Computed values

Zr$_5$Ti$_3$N$_8$ (zirconium titanium nitride) [P2/m, No. 10], neutral zirconium on the titanium site (Zr$_{\mathrm{Ti}}$) (site 2 of 3), 32 atoms per supercell by HSE06 -> density of states within about 0.4 eV of the Fermi level 0.303 states/eV per atom
RuCoNiCu$_2$Al$_5$ [Amm2, No. 38] by optB88-vdW -> density of states within about 0.4 eV of the Fermi level 0.329 states/eV per atom, largest spin moment on one atom 0.118 μB